Calculated properties

| Formula | Symmetry | System | Functional | Remark | Result |
|---|---|---|---|---|---|
| MgRu6V5 | - | (001) film, ~13 Å thick ({110} of the parent cubic lattice) | rev-vdW-DF2 | - | work function 5.07 eV |
| C3N6Sc2 | C2/m, #12 | V_N^{0} defect (site 2 of 3), 33-atom host supercell | r2SCAN+rVV10 | - | computed widest gap near the Fermi level 2.071 eV; computed gap between filled and empty levels 0.000 eV |
| AsGa4NP2 (010) surface | Cm, #8 | 7.4 Å slab | DFT-LDA | - | electron affinity 4.23 eV |
| AgCu7 | Cmmm | In substituting for Ag, 1 in 4 | r²SCAN | - | substitution energy -0.23 eV |
| GeSe2 | I-42d | Mo substituting for Ge, 1 in 10 | r2SCAN+D3(BJ) | - | computed gap between filled and empty levels 0.595 eV |
| Se4Ti3 (110) surface | C2/m, #12 | 6.7 Å slab | r²SCAN | - | surface energy 0.77 J/m² |
| SrSc2In3 | P4/mmm | (101) surface, 10.4 Å film | r²SCAN | - | work function 3.38 eV |
| Ag2STe2 | C2/m, #12 | - | r²SCAN | - | energy of formation -0.02 eV per atom |
| Sr6AlGaO2 | Fm-3m | - | BLYP | - | volume 28.7 Å³ per atom |
| AlNi4 | C2/m, #12 | Sn_Al defect, substituted fraction x = 1/6 | r2SCAN+rVV10 | - | substitution energy 1.14 eV |
| AlFeMnV (110) surface | F-43m, #216 | 6.0 Å slab | vdW-DF2 | doubtful | net moment 0.71 μB per atom |
| Tl16AlGa | C2/m | - | GGA-PBEsol | - | energy of formation 0.06 eV per atom |
| TaNbCo8Al2 | P3m1 | - | r²SCAN | - | density of states within about 0.4 eV of the Fermi level 0.969 states/eV per atom; spin polarisation near the Fermi level -36.78 %; largest spin moment on one atom 1.832 μB |
| NbWIrO9 | P3 | - | r2SCAN+rVV10 | - | density of states within about 0.4 eV of the Fermi level 0.326 states/eV per atom |
| PdTiZr | P4/nmm, #129 | W_Zr defect, substituted fraction x = 1/8 | SCAN | - | density of states within about 0.4 eV of the Fermi level 0.798 states/eV per atom |
| RbNa2TaSe4 | I-42m | Br substituting for Se, 1 in 16 | HSE | - | computed widest gap near the Fermi level 1.949 eV; computed gap between filled and empty levels 0.782 eV; largest spin moment on one atom 0.638 μB |